Simulation summary

| Formula | Case | Functional | Remark | Reaction energy of the ligand's uptake [eV] |
|---|---|---|---|---|
| F-covered amorphous Al2O3 (7.2 F atoms/nm²) | reaction AlI2* + F* + HI(g) → AlI3* + HF(g) at a top Al atom (originally bonded to 2 O and 2 F), in-plane supercell area: 1.11 nm2 | rev-vdW-DF2//r2SCAN+rVV10 | not checked against measurements; a state may be metastable; one patch of a glass that a learned potential made; the surface is metastable, as it has a lower form | 1.28 |
| chlorinated m-HfO2(-111) with 9.2 Cl/nm² | reaction Hf(OCH3)3* + Cl* + CH3OH(g) → Hf(OCH3)4* + HCl(g) at a top Hf atom (originally bonded to 4 O and 3 Cl), in-plane supercell area: 1.31 nm2 | r2SCAN+rVV10 | not checked against measurements; a state may be metastable; includes the strain of a crowded layer; may include a rearrangement of the surface | 0.00 |
| defective α-AlF3(01-12) surface with one AlF3 added as an ad-unit | reaction Al(CH3)* + F* + Al(CH3)3(g) → Al(CH3)2* + AlF(CH3)2(g) at the added Al atom (originally bonded to 5 F), in-plane supercell area: 1.92 nm2 | ωB97M-V//r2SCAN+rVV10 | not checked against measurements | 0.26 |